Task: estimate the ωB97M-V//ωB97X-D3(BJ) result for the gas-phase dissociative ionization e⁻ + BMe2(dmae) → BMe(dmae) + CH3⁺ + 2 e⁻ (dmae: 2-dimethylaminoethoxo) (remark: not checked against measurements).
Answer: E$_{th}$ (thermochemical, 0 K) 13.94 eV

Task: estimate the B2GP-PLYP-D3(BJ)//ωB97X-D3(BJ) result for the gas-phase dissociative ionization e⁻ + S(NEt2)2 → S(NEt2) + NEt2⁺ (rearranged) + 2 e⁻ (remark: not checked against measurements).
Answer: E$_{th}$ (thermochemical, 0 K) 6.98 eV

Task: estimate the r2SCAN-D4//ωB97X-D3(BJ) result for the gas-phase ion-pair formation e⁻ + Ru(CO)2(tBu-dad) → Ru(CO)2⁺ + tBu-dad⁻ + e⁻ (tBu-dad: 1,4-di-tert-butyl-1,4-diazabutadiene) (remark: not checked against measurements; a ground state's spin is unsure).
Answer: E$_{th}$ (thermochemical, 0 K) 10.21 eV

Q: What does r2SCAN-D4//ωB97X-D3(BJ) give for the gas-phase dissociative electron attachment e⁻ + Hf(NMe2)3(NSi2H6) → Hf(NMe2)2(NSi2H6) + NMe2⁻ (remark: not checked against measurements)?
A: The E$_{th}$ (thermochemical, 0 K) is 3.47 eV.

Task: estimate the CCSD(T)//ωB97X-D3(BJ) result for the gas-phase dissociative ionization e⁻ + CrCp(NH2) → CrCp⁺ + NH2 + 2 e⁻ (remark: not checked against measurements).
Answer: E$_{th}$ (thermochemical, 0 K) 10.18 eV

Task: estimate the r2SCAN-D4//ωB97X-D3(BJ) result for the gas-phase dissociative ionization e⁻ + Pt(MeCp)Me2(NH2) → Pt(MeCp)Me(NH2)⁺ + CH3 + 2 e⁻ (remark: not checked against measurements).
Answer: E$_{th}$ (thermochemical, 0 K) 7.83 eV

Q: What does CCSD(T)//ωB97X-D3(BJ) give for the gas-phase dissociative ionization e⁻ + Mn(MeCp)(CO) → Mn(MeCp)⁺ + CO + 2 e⁻ (remark: not checked against measurements; spin-contaminated)?
A: The E$_{th}$ (thermochemical, 0 K) is 7.19 eV.

Task: estimate the r2SCAN-D4//ωB97X-D3(BJ) result for the gas-phase dissociative ionization e⁻ + Y(allyl)3 → Y(allyl)2 + allyl⁺ + 2 e⁻ (remark: not checked against measurements).
Answer: E$_{th}$ (thermochemical, 0 K) 11.28 eV

Task: estimate the r2SCAN-D4//ωB97X-D3(BJ) result for the gas-phase dissociative ionization e⁻ + CrCp(NH2) → Cr(NH2) + Cp⁺ + 2 e⁻ (remark: not checked against measurements).
Answer: E$_{th}$ (thermochemical, 0 K) 11.57 eV

Task: estimate the CCSD(T)//ωB97X-D3(BJ) result for the gas-phase ion-pair formation e⁻ + SnH3(OSiMe3) → SnH2(OSiMe3)⁺ (rearranged) + H⁻ + e⁻ (remark: not checked against measurements).
Answer: E$_{th}$ (thermochemical, 0 K) 8.89 eV